Formula & Space group & System & Functional & Remark & Result \\
\hline
BiSbS3 & - & sheet & HSE06@PBE & - & EA 5.10 eV \\
Ge$_{2}$Sb$_{2}$Te$_{5}$ & Cm, no. 8 & -1.2% [001] uniaxial strain & DFT-PBEsol & - & maximum first-shell Te–neighbour separation r$_{max}$ 3.187 Å; mean lateral strain ε$_{lat}$ 0.174 % \\
CaZn$_{5}$ & P6/mmm, no. 191 & - & LAK & - & electronic DOS in a window of about ±0.2 eV centered on the Fermi energy 0.315 states/eV per atom \\
Mg2Cd3HgTe6 & Cm & +1% biaxial strain in the (100) plane & MACE-MPA-0 (machine-learned potential) & - & strain energy 0.753 meV per atom; direction-averaged in-plane stress σ$_{ip}$ (positive for tension) 0.332 GPa \\
Zr3Si3N8 & R3 & - & DFT-PBEsol & - & theoretical VBM–CBM gap 2.42 eV \\
SnZnSSe & P4/mmm, no. 123 & - & DFT (LDA) & - & formation energy per atom -0.42 eV/atom \\
SiSn & Pmma & -0.75% biaxial strain in the (001) plane & RPBE & doubtful & electronic DOS in a window of about ±0.2 eV centered on the Fermi energy 0.068 states/eV per atom \\
Ba$_{2}$TiSnO$_{6}$ & P4/mmm, no. 123 & - & DFT (LDA) & - & volume per atom 13.0 A^3/atom \\